First-principles data

With DFT-r2SCAN, we obtain for the (110) surface plane of tetragonal HfTiPdCu [P4mm, #99] (film 4.5 angstroms in thickness) a N(E) within ~0.2 eV of E_F of 0.780 states/eV per atom.
Calculations on a neutral K interstitial in RbKSn2Bi2 [P3m1] (24-atom cell) with rev-vdW-DF2 yield a computed ε(lowest unoccupied) − ε(highest occupied) of 0.000 eV.
With DFT-r2SCAN, we obtain for tetragonal Ti₂Ru₄Ni₂Al₃Si [I4mm, #107] a N(E) within ~0.4 eV of E_F of 0.323 states/eV per atom and a formation energy referenced to the P4mm phases of TiRu₂NiAl₂ and TiRu₂NiSi₂ of -24.82 meV/atom.
Calculations on a neutral Ga vacancy (site 4 of 6) in InGa6AlP8 [P1] (32-atom cell, from the pure elements) with LAK (remark: doubtful: it includes the strain energy of another functional's geometry) yield a ΔE_f of 3.14 eV.
Calculations on a neutral missing Rh atom (v_Rh) in hexagonal YRh₂Zn₃ [P6/mmm, #191] (cell size N_atoms = 36) with r2SCAN+rVV10+SOC yield a N(E) within ~0.4 eV of E_F of 0.551 states/eV per atom.
With DFT-PBEsol, we obtain for a neutral Si-on-C antisite (Si_C) (site 4 of 8) in monoclinic W₃Si₅C₈ [Cm, #8] (32-site supercell, all Δμ = 0 relative to the elemental phases) a ΔE_f of 1.82 eV.
Calculations on monoclinic Fe₃Pt₅CoNi [Pm, #6] with MACE-MPA-0 (machine-learned potential) yield a Hill shear modulus of 90.68 GPa, a VRH Young's modulus of 238.1 GPa, a highest Γ-point phonon frequency of the simulation cell of 205.4 cm-1, a formation energy referenced to the P2/m phases of Fe₃Pt₅Ni₂ and Fe₃Pt₅Co₂ of 0.774 meV/atom, an isotropic Poisson ratio (VRH) of 0.313 and a speed of sound (longitudinal, polycrystalline) of 4.697 km/s.
With rev-vdW-DF2, we obtain for orthorhombic FeCoPBr [Pmm2, #25] a lattice parameter a of 3.604 Å, a cell parameter along the b axis of 3.679 Å, a unit-cell parameter c of 5.192 Å, a crystallographic density D_x of 5.443 g cm⁻³, a mean nearest-neighbour distance of 2.208 Å and an average layer-to-layer distance of 5.192 Å.